beta-boron oxide (No. 36) was studied in DFT-r2SCAN, where its mean longitudinal optical phonon energy ħω_LO equals 154 meV.
Within r2SCAN+rVV10, TaNbO5 (Cm) is found to have a mean longitudinal optical phonon energy ħω_LO of 86 meV.